Formula & Symmetry & System & Method & Remark & Result & lab value \\
\hline
PbMgSe$_2$ & P3m1, trigonal & using the PbCdSe$_2$ cell parameters & TASK & - & directionally averaged hole effective mass (harmonic mean) 1.052 mₑ & - \\
Be$_2$MgZn$_2$O$_5$ & Cm, monoclinic & - & GLLB-SC & - & directionally averaged hole effective mass (harmonic mean) 1.928 mₑ & - \\
WMoTe$_4$ & P-6m2, hexagonal & at a pressure of 3 GPa & r2SCAN+rVV10 & - & directionally averaged hole effective mass (harmonic mean) 1.202 mₑ & - \\
SrC$_2$N$_2$Se$_2$ & C2/c, monoclinic & -2.4% [001] uniaxial strain & DFT-PBEsol & doubtful & directionally averaged hole effective mass (harmonic mean) 2.027 mₑ & - \\
Ba$_3$B$_2$As$_4$ & P2$_1$2$_1$2$_1$, orthorhombic & -2% (010) biaxial strain & DFT-PBE & - & directionally averaged hole effective mass (harmonic mean) 0.874 mₑ & - \\
MgCdSn2O4 & Pm & - & DFT-PBE & - & directionally averaged hole effective mass (harmonic mean) 1.867 mₑ & - \\
MgCdZn$_4$O$_6$ & P2/m, monoclinic & (001) biaxial strain, ε$_∥$ = +1.6%, ε$_⊥$ = 0 & DFT-PBE & doubtful & directionally averaged hole effective mass (harmonic mean) 0.762 mₑ & - \\
GeSi4C5 & I-4m2 & +2.4% uniaxial strain along [110], other dimensions held & DFT (LDA) & doubtful & directionally averaged hole effective mass (harmonic mean) 0.478 mₑ & - \\
In$_3$GaTe$_2$Se$_2$ & P3m1, trigonal & -1% [1-100] uniaxial strain & r2SCAN+D3(BJ) & - & directionally averaged hole effective mass (harmonic mean) 0.205 mₑ; strain energy per atom 0.603 meV atom⁻¹; σ$_{uniaxial}$ (tensile > 0) -0.575 GPa & - \\
MgAg2SiS4 & I-4 & - & DFT-PBEsol & - & directionally averaged hole effective mass (harmonic mean) 1.091 mₑ & - \\
rhombohedral BiFeO$_3$ & - & at a pressure of 5 GPa & DFT-PBE & - & directionally averaged hole effective mass (harmonic mean) 3.322 mₑ; largest single-site spin moment (m$_{max}$) 3.661 Bohr magnetons & BiFeO3 (R3c) at ambient pressure: ordered moment = 3.75 μB (for Fe) \\
Pb$_3$HfTi$_2$O$_9$ & Cmmm, orthorhombic & - & revPBE & doubtful & directionally averaged hole effective mass (harmonic mean) 0.514 mₑ & - \\
cristobalite-type BPO4 & I-4 & - & r2SCAN+D4 & doubtful & directionally averaged hole effective mass (harmonic mean) 3.634 mₑ & - \\
YScGa$_4$N$_6$ & Cm, monoclinic & -1.6% (100) biaxial strain & DFT-PBEsol & doubtful & directionally averaged hole effective mass (harmonic mean) 2.219 mₑ & - \\
orthorhombic tridymite (SiO$_2$) & C222$_1$, orthorhombic & +3% [010] uniaxial strain & DFT-PBEsol & doubtful & directionally averaged hole effective mass (harmonic mean) 3.025 mₑ & - \\
Sn3ZnO4 & - & sheet & DFT-PBEsol & - & directionally averaged hole effective mass (harmonic mean) 4.553 mₑ & - \\
Föppl-structure LiO & - & -1.5% (0001) biaxial strain & DFT (LDA) & doubtful & directionally averaged hole effective mass (harmonic mean) 2.797 mₑ & - \\
GaIn$_3$O$_6$ & Pm, monoclinic & +3% [100] uniaxial strain & mBJ & doubtful & directionally averaged hole effective mass (harmonic mean) 2.259 mₑ & - \\
Pb$_2$HfTiO$_6$ & I4mm, tetragonal & +1% (100) biaxial strain & DFT-r2SCAN & - & directionally averaged hole effective mass (harmonic mean) 0.542 mₑ; strain energy per atom 1.699 meV atom⁻¹; average in-plane stress (tensile positive) 2.314 GPa & - \\
O3-type NaCoO$_2$ & - & +1% [1-100] uniaxial strain & TASK & doubtful: the result may have an error that comes from the set-up or the analysis & directionally averaged hole effective mass (harmonic mean) 4.464 mₑ & - \\
alpha-Ge$_3$N$_4$ & - & +4.5% (0001) biaxial strain & DFT-PBE & doubtful & directionally averaged hole effective mass (harmonic mean) 1.277 mₑ & - \\
PbZnSe$_2$ & P3m1, trigonal & at a pressure of 2 GPa & LAK & - & directionally averaged hole effective mass (harmonic mean) 0.491 mₑ & - \\
HfTiO$_4$ & Pmn2$_1$, orthorhombic & at a pressure of 20 GPa & DFT-PBE & - & directionally averaged hole effective mass (harmonic mean) 3.528 mₑ & - \\
La$_2$ScAlO$_6$ & I4/m, tetragonal & +0.5% (100) biaxial strain & DFT-PBEsol & - & directionally averaged hole effective mass (harmonic mean) 0.953 mₑ; strain energy per atom 0.595 meV atom⁻¹; average in-plane stress (tensile positive) 1.841 GPa & - \\
Sb3AsSe3 & R3m & +2.4% uniaxial strain along [1-100] & r2SCAN+rVV10 & doubtful & directionally averaged hole effective mass (harmonic mean) 0.970 mₑ & - \\
HfZrSnS$_6$ & P3m1, trigonal & using the HfZrSnSe$_6$ cell parameters & PBE+D3(BJ) & - & directionally averaged hole effective mass (harmonic mean) 1.071 mₑ & - \\
CsI & Fm-3m, cubic & (001) biaxial strain, ε$_∥$ = +3%, ε$_⊥$ = 0 & DFT-PBE & - & directionally averaged hole effective mass (harmonic mean) 1.302 mₑ & - \\
SnCaHf2O6 & Amm2 & - & DFT-PBE & - & directionally averaged hole effective mass (harmonic mean) 1.560 mₑ & - \\
WSeTe & P-6m2, hexagonal & +1.5% (0001) biaxial strain & PBE+D3(BJ) & doubtful & directionally averaged hole effective mass (harmonic mean) 0.574 mₑ & - \\
ScTlMo$_2$O$_8$ & P-3m1, trigonal & +1.2% [0001] uniaxial strain & DFT (LDA) & doubtful & directionally averaged hole effective mass (harmonic mean) 1.671 mₑ & - \\
Hg$_2$SO$_4$ & P2/c, monoclinic & (001) biaxial strain, ε$_∥$ = -3%, ε$_⊥$ = 0 & r2SCAN+rVV10 & - & directionally averaged hole effective mass (harmonic mean) 0.503 mₑ & - \\
CuPt-ordered InGaP$_2$ & R3m, rhombohedral & - & revPBE & - & directionally averaged hole effective mass (harmonic mean) 0.188 mₑ & - \\